First-principles data

Formula & Space group & System & Method & Result \\
\hline
SmRuAsO & P4/nmm & - & r2SCAN & D$_{calc}$ 8.34 g cm⁻³; E$_{hull}$ (compound itself excluded from the hull) -87 meV/atom; density of states at the Fermi level 0.24 per eV per atom \\
BaMo$_2$As$_2$ & I4/mmm & - & r2SCAN & net spin moment 0.00 μB/atom \\
Na3OsN3 & Cmc21 & - & r2SCAN & ΔE$_f$ -0.09 eV atom⁻¹ \\
TlAcSe$_2$ & Amm2 & - & HSEsol & theoretical E$_{gap}$ 0.57 eV \\
Sr2SiO4 & P-3m1 & - & DD-r²SCANH with spin-orbit coupling & difference between the lowest direct and fundamental band gaps (E$_{dir}$ − E$_g$) in DD-r2SCANH 0.00 eV \\
CsLiAs$_2$O$_6$ & P1 & - & r2SCAN & ΔE$_f$ -1.67 eV atom⁻¹ \\
CoRh$_2$Te$_4$ & C2/m & - & PBE & largest atom-resolved magnetic moment 1.09 Bohr magnetons; magnetisation μ$_{0M}$ 0.10 T; absolute DOS spin polarization at E$_F$ 26 %; magnetic energy difference ΔE = E$_{other}$ − E$_{FM}$ (lowest-energy other order) 0.0 meV per magnetic atom \\
CaNiIn$_4$ & Cmcm & - & r2SCAN & modulus of rigidity (G) 31 GPa; modulus of elasticity 80 GPa \\
Zr$_5$Cr$_2$H$_{13}$ & I$\bar{4}$m2 & - & r2SCAN & D$_{calc}$ 5.35 g cm⁻³; atomization energy per atom 3.75 eV atom⁻¹; density of states at the Fermi level 0.132 per eV per atom \\
LiEu$_2$Ir & Fm$\bar{3}$m & - & r2SCAN & theoretical E$_{gap}$ 0.00 eV \\
CsAg$_2$BaTe$_4$ & I4mm & no spin & r²SCAN+rVV10 & volume 33.1 A^3/atom \\
YRh6SnB2 & Fm-3m & - & r2SCAN & volume 14.2 A^3/atom \\